Within r²SCAN+rVV10, a neutral As vacancy (V_As) in AsTe (Fm-3m, cubic) (at the As-rich extreme) is found to have a unrelaxed formation energy of -0.15 eV. A neutral O vacancy (V_O) in BaIn(BO3)F2 (P6_3/m, hexagonal) (at the O-rich extreme) was studied in r²SCAN, where its unrelaxed formation energy equals 5.98 eV and its change of net moment equals 0.0 μB. A neutral Se vacancy in 1T-SnSe2 (P-3m1) (Se-rich) was studied in r²SCAN+rVV10, where its unrelaxed formation energy equals 2.24 eV and its change of net moment equals 0.0 μB. A neutral Fe vacancy in C14 Laves phase NbFe2 (P63/mmc) (site 2a at 0 0 0, Fe-rich) was studied in r²SCAN, where its unrelaxed formation energy equals 2.51 eV and its change of net moment equals -3.1 μB. Within r²SCAN, a neutral N vacancy (V_N) in TiNbN2 (P4/mmm, tetragonal) (1b site (0, 0, 0.5), under N-rich conditions) is found to have a unrelaxed formation energy of 2.05 eV and a change of net moment of 0.0 μB. Within r²SCAN, a neutral N vacancy (V_N) in hexagonal trinickel nitride (at the N-rich extreme) is found to have a unrelaxed formation energy of 1.06 eV and a change of net moment of 0.0 μB. A neutral O vacancy (V_O) in Li7TaO6 (R3, rhombohedral) (9b site (0.05, 0.68, 0.09), under O-rich conditions) was studied in r²SCAN, where its unrelaxed formation energy equals 7.15 eV and its change of net moment equals 0.0 μB. Within r²SCAN, a neutral Cd vacancy in CdGaAsS (R3m) (Cd-rich) is found to have a unrelaxed formation energy of 3.54 eV and a change of net moment of 0.0 μB. A neutral Ga vacancy (V_Ga) in defect chalcopyrite zinc gallium telluride (Ga-rich chemical potential, lattice site 2c, frac. coords. [0, 0.5, 0.25]) was studied in r²SCAN+rVV10, where its unrelaxed formation energy equals 3.32 eV and its change of net moment equals 1 μB. A neutral Ag vacancy (V_Ag) in Ag2ZnSiO4 (I-4, tetragonal) (Ag-rich chemical potential, lattice site 2c, frac. coords. [0, 0.5, 0.25]) was studied in r²SCAN, where its unrelaxed formation energy equals 1.28 eV and its change of net moment equals 0.9 μB. Within r²SCAN, a neutral B vacancy in MnFe4B2P (I4/mcm) (B-rich) is found to have a unrelaxed formation energy of 1.40 eV and a change of net moment of 0.5 μB. A neutral O vacancy (V_O) in 3R-LaCuO2 (at the O-rich extreme) was studied in r²SCAN, where its unrelaxed formation energy equals 5.75 eV and its change of net moment equals 0.0 μB. A neutral Y vacancy in Y6MoO12 (R-3) (Y-rich) was studied in r²SCAN, where its unrelaxed formation energy equals 15.48 eV and its change of net moment equals 1 μB. A neutral Mg vacancy in Mg2P2Se6 (R-3) (Mg-rich) was studied in r²SCAN+rVV10, where its unrelaxed formation energy equals 5.14 eV and its change of net moment equals 2 μB. A neutral Al vacancy (V_Al) in Mg3Mo2Al18 (Fd-3m, cubic) (48f site at (0.48, 0.12, 0.12), Al-rich conditions) was studied in r²SCAN, where its unrelaxed formation energy equals 1.16 eV and its change of net moment equals 0.0 μB. Within r²SCAN, a neutral Ta vacancy in Ba4Ta2O9 (P63/m) (Ta-rich) is found to have a unrelaxed formation energy of 18.60 eV and a change of net moment of 1 μB. Within r²SCAN, a neutral Bi vacancy (V_Bi) in eulytine-type bismuth orthogermanate (at the Bi-rich extreme) is found to have a unrelaxed formation energy of 9.45 eV and a change of net moment of 1 μB. A neutral Mg vacancy (V_Mg) in MgTi3N4 (Cmmm, orthorhombic) (at the Mg-rich extreme) was studied in r²SCAN, where its unrelaxed formation energy equals 3.01 eV and its change of net moment equals 0.0 μB. A neutral Ba vacancy (V_Ba) in BaLu2O4 (Pnma, orthorhombic) (at the Ba-rich extreme) was studied in r²SCAN, where its unrelaxed formation energy equals 8.85 eV and its change of net moment equals 0.0 μB. A neutral As vacancy (V_As) in AsSe2 (C2, monoclinic) (As-rich chemical potential, lattice site 4c, frac. coords. [0.13, 0, 0.44]) was studied in r²SCAN+rVV10 (remark: ends as Se on As's site beside a vacancy of Se), where its unrelaxed formation energy equals 2.95 eV. Within r²SCAN, a neutral Mo vacancy (V_Mo) in B19 MoRh (at the Mo-rich extreme) is found to have a unrelaxed formation energy of 2.88 eV and a change of net moment of 0.0 μB. Within r²SCAN, a neutral N vacancy (V_N) in alpha-phosphorus(V) nitride (C2/c, monoclinic) (lattice site 4a (0 0 0), μ_N at the N-rich limit) is found to have a unrelaxed formation energy of 2.67 eV and a change of net moment of 1 μB. A neutral Sb vacancy (V_Sb) in Ca3SbO6 (R-3, rhombohedral) (3b site (0, 0, 0.5), under Sb-rich conditions) was studied in r²SCAN, where its unrelaxed formation energy equals 14.28 eV. Within r²SCAN, a neutral Si vacancy (V_Si) in ZrMnSi (Pnma, orthorhombic) (at the Si-rich extreme) is found to have a unrelaxed formation energy of 4.00 eV and a change of net moment of 1.3 μB. Within r²SCAN+rVV10, a neutral Te vacancy (V_Te) in Tl3Pm2ErTe6 (C2/m, monoclinic) (under Te-rich conditions, 8j site with fractional coordinates 0.23, 0.34, 0.72) is found to have a unrelaxed formation energy of 4.16 eV and a change of net moment without 4f moments of 0.0 μB. Within r²SCAN, a neutral La vacancy (V_La) in La3YO6 (Ia-3, cubic) (at the La-rich extreme) is found to have a unrelaxed formation energy of 14.78 eV and a change of net moment of 1 μB. A neutral Pd vacancy (V_Pd) in pyrite-type palladium diarsenide (at the Pd-rich extreme) was studied in r²SCAN (remark: ends as As on Pd's site beside a vacancy of As), where its unrelaxed formation energy equals 3.94 eV and its change of net moment equals 0.0 μB. A neutral O vacancy (V_O) in Sc4O (Cmce, orthorhombic) (at the O-rich extreme) was studied in r²SCAN, where its unrelaxed formation energy equals 6.50 eV and its change of net moment equals 0.0 μB. A neutral Ga vacancy in MnGaGe (P4/nmm) (Ga-rich) was studied in r²SCAN, where its unrelaxed formation energy equals 1.18 eV and its change of net moment equals 0.0 μB. A neutral O vacancy (V_O) in alpha-La2W2O9 (O-rich chemical potentials, position 2i, (x, y, z) = (0.36, 0.2, 0.05)) was studied in r²SCAN, where its unrelaxed formation energy equals 5.40 eV and its change of net moment equals 0.0 μB. Within r²SCAN, a neutral Ge vacancy in Sc4Ru7Ge6 (Im-3m) (Ge-rich) is found to have a unrelaxed formation energy of 3.22 eV. Within r²SCAN, a neutral Al vacancy (V_Al) in hexagonal YPdAl (at the Al-rich extreme) is found to have a unrelaxed formation energy of 2.15 eV and a change of net moment of 0.0 μB.